Calculated properties

[r2SCAN] Pt3Si in Pnma, dilute P solute (remark: it replaces Si): solution energy E_sol at solute saturation = 0.28 eV, solute-induced volume change = 1.9 Å³ per solute atom
[r2SCAN] Zr3RuO in Cmcm, dilute Cu solute (remark: it replaces Ru): solution energy E_sol at solute saturation = -0.16 eV, solute-induced volume change = -1.7 Å³ per solute atom